Simulation summary

Compound & Case & Theory & Remark & Thermodynamic threshold (T = 0 K) [eV] \\
\hline
gas-phase dissociative electron attachment e⁻ + InMe(OMe) → InMe⁻ + OCH3 & - & CCSD(T)//ωB97X-D3(BJ) & not checked against measurements & 1.71 \\
gas-phase dissociative electron attachment e⁻ + Rh(EtCp)(C2H4)2 → Rh(C2H4)2⁻ + EtCp & - & r2SCAN-D4//ωB97X-D3(BJ) & not checked against measurements & 2.27 \\
gas-phase DEA reaction PO$_2$H + e⁻ → PO$_2$ + H⁻ & - & CCSD(T)//ωB97X-D3(BJ) & not checked against measurements & 2.72 \\
gas-phase dissociative ionization e⁻ + InH2Ph → InH2 + Ph⁺ + 2 e⁻ & - & ωB97M-V//ωB97X-D3(BJ) & not checked against measurements & 11.30 \\
gas-phase dissociative electron attachment e⁻ + TiCpF → TiCp + F⁻ & - & PBE0-D3(BJ)//ωB97X-D3(BJ) & not checked against measurements; a ground state's spin is unsure & 3.38 \\
gas-phase dissociative electron attachment e⁻ + Ru(CO)4(PMe3) → Ru(CO)3(PMe3)⁻ + CO & - & ωB97M-V//ωB97X-D3(BJ) & not checked against measurements & 0.32 \\
gas-phase dissociative ionization e⁻ + TaF5(NCMe) → TaF4(NCMe) + F⁺ + 2 e⁻ & NCMe: acetonitrile & PBE0-D3(BJ)//ωB97X-D3(BJ) & not checked against measurements & 23.50 \\
gas-phase dissociative ionization e⁻ + GaMe2(OH2) → GaMe2⁺ + H2O + 2 e⁻ & - & CCSD(T)//ωB97X-D3(BJ) & not checked against measurements & 6.25 \\
gas-phase DEA reaction RuI$_2$ + e⁻ → RuI + I⁻ & - & r2SCAN-D4//ωB97X-D3(BJ) & not checked against measurements & -0.02 \\
gas-phase DEA reaction TiCl$_2$I + e⁻ → TiCl$_2$ + I⁻ & - & PBE0-D3(BJ)//ωB97X-D3(BJ) & not checked against measurements & 0.07 \\
gas-phase dissociative electron attachment e⁻ + InMe2(vinyl) → InMe(vinyl)⁻ + CH3 & - & PBE0-D3(BJ)//ωB97X-D3(BJ) & not checked against measurements & 1.31 \\
the gas-phase dissociative ionization e⁻ + HNsBu2 → CH3CH2CH(CH3)NH⁺ (rearranged) + CH3CHCH2CH3 + 2 e⁻ & parent molecule: di-sec-butylamine & B2GP-PLYP-D3(BJ)//ωB97X-D3(BJ) & this method's mean absolute error is over its lab check's limit & 8.05 \\
the gas-phase ion-pair formation e⁻ + Zr(NMe2)(OH)2 → Zr(NMe2)(OH)⁺ + OH⁻ + e⁻ & - & CCSD(T)//ωB97X-D3(BJ) & not checked against measurements & 9.67 \\
gas-phase dissociative electron attachment e⁻ + GeMe2F2 → GeMe2F⁻ + F & - & PBE0-D3(BJ)//ωB97X-D3(BJ) & not checked against measurements & 3.92 \\
gas-phase dissociative ionization e⁻ + IrCp(CO)(PMe3) → IrCp(CO)⁺ + PMe3 + 2 e⁻ & - & r2SCAN-D4//ωB97X-D3(BJ) & not checked against measurements & 10.19 \\
gas-phase ion-pair formation e⁻ + BH(OEt) → B(OEt)⁺ + H⁻ + e⁻ & - & B2GP-PLYP-D3(BJ)//ωB97X-D3(BJ) & not checked against measurements & 10.49 \\
gas-phase dissociative ionization e⁻ + HfCl2(OMe)2 → HfCl2(OMe) + OCH3⁺ (rearranged) + 2 e⁻ & - & r2SCAN-D4//ωB97X-D3(BJ) & not checked against measurements & 12.49 \\
the gas-phase dissociative electron attachment e⁻ + EtC≡CEt → CH3CH2CCCH2CH2⁻ + H & parent molecule: 3-hexyne & PBE0-D3(BJ)//ωB97X-D3(BJ) & not checked against measurements & 4.13 \\
the gas-phase dissociative electron attachment e⁻ + ZrI → Zr + I⁻ & - & CCSD(T)//ωB97X-D3(BJ) & not checked against measurements; a ground state's spin is unsure; an atom's spin-orbit lowering may be too small & 0.09 \\
the gas-phase dissociative ionization e⁻ + Mg(OH)(OEt) → Mg(OEt) + OH⁺ + 2 e⁻ & - & CCSD(T)//ωB97X-D3(BJ) & not checked against measurements & 17.63 \\
gas-phase electron–MoF$_4$Cl collision process yielding the MoF$_4$⁺ fragment ion, a neutral Cl atom and 2 free electrons & - & r2SCAN-D4//ωB97X-D3(BJ) & not checked against measurements & 12.20 \\
the gas-phase dissociative electron attachment e⁻ + MoCl(CO)2 → Mo(CO)2⁻ + Cl & - & PBE0-D3(BJ)//ωB97X-D3(BJ) & not checked against measurements; a ground state's spin is unsure & 3.04 \\
the gas-phase dissociative ionization e⁻ + Mo(EtCp)2 → Mo(EtCp)⁺ (rearranged) + EtCp + 2 e⁻ & - & r2SCAN-D4//ωB97X-D3(BJ) & not checked against measurements & 10.86 \\
dissociative electron attachment to gas-phase SiHFBrI yielding SiHFBr⁻ + I & - & B2GP-PLYP-D3(BJ)//ωB97X-D3(BJ) & not checked against measurements & 1.07 \\
electron-impact fragmentation of IrO$_2$Br gas into the cation IrOBr⁺ and the atomic anion O⁻ & - & r2SCAN-D4//ωB97X-D3(BJ) & not checked against measurements & 13.48 \\
gas-phase DEA reaction TeF$_4$ + e⁻ → TeF$_3$ + F⁻ & - & ωB97M-V//ωB97X-D3(BJ) & not checked against measurements & 0.99 \\
gas-phase dissociative ionization e⁻ + CoMe(CO)2 → CoMe(CO) + CO⁺ + 2 e⁻ & - & PBE0-D3(BJ)//ωB97X-D3(BJ) & not checked against measurements & 14.93 \\
gas-phase dissociative electron attachment e⁻ + InH(OEt) → InH + OEt⁻ & - & PBE0-D3(BJ)//ωB97X-D3(BJ) & not checked against measurements & 0.27 \\
gas-phase dissociative electron attachment e⁻ + Al(iBu)3 → Al(iBu)2 + iBu⁻ & - & r2SCAN-D4//ωB97X-D3(BJ) & not checked against measurements & 3.18 \\
gas-phase DEA reaction SiH$_2$ClBr + e⁻ → SiH$_2$Br + Cl⁻ & - & PBE0-D3(BJ)//ωB97X-D3(BJ) & not checked against measurements & 1.04 \\
gas-phase dissociative ionization e⁻ + TiF4(OMe2) → TiF3(OMe2)⁺ + F + 2 e⁻ & - & ωB97M-V//ωB97X-D3(BJ) & not checked against measurements & 12.39 \\
OH⁻ formation via Pt atom loss upon electron attachment to gas-phase Pt(OH) & - & PBE0-D3(BJ)//ωB97X-D3(BJ) & not checked against measurements; a ground state's spin is unsure & 1.38 \\